crystal	case	method	minimum principal value of the onsite force-constant tensor Φ_ii of the nickel atom [eV/Å²]	intermediate principal on-site spring constant k_mid of nickel [eV/Å²]	on-site force constant of Ni along the stiffest direction [eV/Å²]
bixbyite indium oxide	Niᵢ center, charge +4	HSE	34.2	36.8	36.8